Simulation summary

r2SCAN+rVV10 run on H-terminated Si(100)-(2×1) (one H per dimer atom), Zr atom (in Cl3Zr; bonded to 3 Cl, and to Si of the surface) of the adsorbed product of the step Si-H* + ZrCl4 → Si-ZrCl3* + HCl, surface coverage 0.85 nm⁻² (remark: the product may have lower forms) finished: d(Zr–Cl) = 2.33 angstrom, Zr(adsorbate)-Si(surface) bond distance = 2.68 angstrom, height above the topmost non-hydrogen atom of the adsorbate-free surface = 2.7 angstrom
r2SCAN+rVV10 run on gaseous dichlorobis(cyclopentadienyl)zirconium (ZrCp2Cl2), Zr atom (bonded to 2 Cl and 10 C), in the isolated-molecule limit finished: d(Zr–Cl) = 2.42 angstrom, Zr-C bond length (min) = 2.51 angstrom, longest Zr-C bond distance = 2.55 angstrom